Simulation summary

Calculations on ZnAg₂TeI₂ (Pmn2₁) with DD-RSH-CAM with spin-orbit coupling yield a calculated excess of the least direct gap over the band gap by DD-RSH-CAM of 0.00 eV.
With DD-RSH-CAM with spin-orbit coupling, we obtain for InZn₂AgSe₄ (I-42m) a calculated excess of the least direct gap over the band gap by DD-RSH-CAM of 0.00 eV.
With DD-RSH-CAM with spin-orbit coupling, we obtain for ZnCsAs (P6₃/mmc) a calculated excess of the least direct gap over the band gap by DD-RSH-CAM of 0.06 eV.